| crystal | space group | theory | remark | ΔH_mix from the Fm-3m end members Pb and Ag [meV/atom] |
|---|---|---|---|---|
| AgPb | P4/mmm, no. 123 | PBE | doubtful: the cell and its end members may not have kept one structure | 93.32 |